ωB97M-V//ωB97X-D3(BJ) run on breakup of free C2F3Cl⁺ into the CF2⁺ fragment ion and its neutral partner CFCl, parent molecule: chlorotrifluoroethylene (remark: not checked against measurements) finished: dissociation energy (T = 0 K) = 5.32 eV
ωB97X-D3(BJ) run on gas-phase protonolysis TS for WOF4 + CH3OH → WO(CH3O)F3 + HF, singlet path finished: imaginary-mode wavenumber (magnitude) = 705 cm-1, sum of Hirshfeld atomic charges Σq over the fragment from reactant 1 = -0.15 e
HISS run on O vacancy with added H near the interface of HfO2/SiO2 on Si0.75Ge0.25(001) strained to Si, 0.1 Å into the amorphous SiO2 from interface 1, the upper (001) face of Si0.75Ge0.25 against SiO2 (remark: one site in one model; a metastable level in HSE06; the same calculation in HSE06 missed its lab check) finished: defect transition level (+1/0) above E_V of Si0.75Ge0.25 = 0.77 eV, defect transition level (0/-1) above E_V of Si0.75Ge0.25 = 0.88 eV
r2SCAN+rVV10 run on amorphous MoO3 with 4.1 OH per nm² (a model of molybdenum's native oxide), reaction O-[C3H9Si]* + Hf(NMe2)4 → O-Hf(NMe2)3* + [C3H9Si]NMe2 (Hf(NMe2)4 = tetrakis(dimethylamido)hafnium) at a full inhibitor layer of (dimethylamino)trimethylsilane (bound by SiMe3(NMe2) + H* → SiC3H9* + C2H7N; 2.7 per nm²), 1.46 nm² cell (remark: not checked against measurements; a structure isn't fully relaxed; from a constrained structure, not a true saddle; one patch of a glass that a learned potential made) finished: apparent activation energy relative to the separated reactants = 1.38 eV, E_TS − E_IS, with the adsorbed state as initial state (IS) = 2.19 eV
RPBE//rev-vdW-DF2 run on surface step MoOCl4* + Si* → MoOCl3* + SiCl* on the (110) face of molybdenum (remark: this method puts whole depositions too far uphill) finished: ΔE of reaction with adsorbates at infinite separation = -0.40 eV
DFT (LDA) run on ZrO2:Ga (Pca2₁, 6.25% cation-site substitution, 1.56% of O sites vacant for charge balance), (001) film at -2% biaxial strain, one quasi-random Zr30Ga2O63 cell (remark: not checked against measurements) finished: cell length a = 5.093 angstrom, b = 4.907 angstrom, lattice constant c = 5.097 angstrom
PBE0-D3(BJ)//ωB97X-D3(BJ) run on the gas-phase dissociative ionization e⁻ + ReOF4 → ReOF3 + F⁺ + 2 e⁻ (remark: not checked against measurements) finished: thermochemical threshold at 0 K = 22.07 eV
r2SCAN-D4//ωB97X-D3(BJ) run on gas-phase ligand exchange Ti(N(CH3)2)4 + SiH2Cl2 → Ti(N(CH3)2)3Cl + SiH2ClN(CH3)2 (remark: not checked against measurements) finished: enthalpy of reaction at 298 K = -88.2 kJ mol⁻¹
HSE06-D3(BJ)//r2SCAN+rVV10 run on amorphous Si3N4 with 4.3 NH2 and 4.3 NH per nm², reaction [C2H2N3]* + Mo(CO)6 → [C2H2N3]Mo(CO)5* + CO at a full inhibitor layer of 1,2,4-triazole (bound by triazole + NH2* → C2H2N3* + NH3; 3.4 per nm²), 1.16 nm² cell (remark: not checked against measurements; its edge-sharing tetrahedra may be unusually reactive; one patch of a glass that a learned potential made; the slab has a lower form) finished: apparent activation energy relative to the separated reactants = 0.63 eV, E_TS − E_IS, with the adsorbed state as initial state (IS) = 1.31 eV, E(adsorbed products) − E(separated reactants) = -0.11 eV, overall reaction energy, separated reactants to separated products = 0.08 eV
transition-state theory on HSE06-D3(BJ)//r2SCAN+rVV10 run on a-HfO2 with a surface OH coverage of 6.7 per nm², HfCl4 adsorbed on a full inhibitor layer of trimethoxy(propyl)silane (bound by Si(nPr)(OMe)3 + H* → SiC5H13O2* + CH4O; 2.5 per nm²), less one molecule per cell,, 1.19 nm² cell, gas at 10 Pa (remark: not checked against measurements; one patch of a glass that a learned potential made; with estimated vibrations) finished: common logarithm of the fraction of sites occupied by the intact molecule at equilibrium at 250 °C, disregarding reactions = 0.0
r2SCAN+rVV10 on rescaled r2SCAN geometries run on hexagonal tungsten monocarbide [P-6m2], oxygen trapped by the tungsten vacancy (remark: not checked against measurements) finished: base-10 logarithm of the number of vacancies per host atom needed to bind half of the oxygen atoms at 100 °C = -60.9, base-10 logarithm of the number of vacancies per host atom needed to bind half of the oxygen atoms at 400 °C = -34.4, base-10 logarithm of the number of vacancies per host atom needed to bind half of the oxygen atoms at 800 °C = -22.2
DFT (r2SCAN) run on tetragonal moly disilicide [I4/mmm], Ti impurity, rich limits set by the pure elements or spontaneous vacancies, ignoring other compounds (remark: this method missed its lab check; may not be converged with the cell's size; this route is in doubt) finished: equilibrium E_a for Mo-vacancy-assisted diffusion from the ground-state site, Mo-rich = 10.43 eV, Si-rich equilibrium activation enthalpy of diffusion via V_Mo, with its most stable site as the zero of energy = 8.73 eV
HSE06 on r2SCAN geometries run on amorphous InGaZnO4 quenched at 3 K/ps, Zn atom (bonded to 4 O; 3.12 Å from the defect) at an O vacancy (charge 0; the missing O was bonded to 1 Ga and 3 Zn; nearest metals Ga at 1.6 Å, Zn at 1.8 Å, Zn at 1.8 Å, Zn at 3.1 Å and Ga at 3.4 Å) (remark: such values missed their lab check; a learned potential made the glass) finished: ⁶⁷Zn quadrupole coupling constant (C_Q) = -28.7 MHz
HSE06-D3(BJ)//r2SCAN+rVV10 run on GaF3 (amorphous), reaction Ga* + 3 F* + 3 Sn(acac)2(g) → Ga vacancy + Ga(acac)3(g) + 3 SnF(acac)(g) at a top Ga atom (originally bonded to 5 F), 1.39 nm² cell (remark: r2SCAN+rVV10 missed its lab check on which materials etch; one site of one small amorphous model) finished: overall reaction energy per atom removed = 0.93 eV
HSE06-D3(BJ)//r2SCAN+rVV10 run on Si(100)-(2×1), with one H on each dimer atom, etch step (*O)2(*SiH)SiH + H2O2(g) → (*O)(*SiH)SiH(OH) + *OOH (H2O2 breaking the Si-O back bond; O inserted in two of its back bonds), 1.18 nm² cell (remark: its k-points omit Γ, so the gap may be too wide) finished: theoretical energy gap E_g of the thin slab with its surface states prior to the reaction = 2.23 eV, pre-reaction highest occupied energy level of the slab with respect to vacuum = -5.53 eV, slab LUMO energy vs. vacuum before the reaction step = -3.29 eV, theoretical thin-slab band gap including surface states after the reaction step and removal of any gaseous product = 2.27 eV, E_HOMO − E_vac of the slab (after the step, any gaseous product desorbed) = -5.88 eV, bottom of the slab's unoccupied states relative to vacuum at the end of the step, with any evolved gas removed = -3.61 eV
r2SCAN on HSE06 geometries run on orthorhombic disilicon dinitride oxide [Cmc21], P_Si defect, charge -2, spin 1/2, about C1 symmetry, nucleus: P with 1 O at 1.63 Å and 1 N at 1.76 Å, part of the defect and with the most spin (remark: this charge is never the stable one) finished: spin density integrated over the atom's Voronoi cell = 0.649 electrons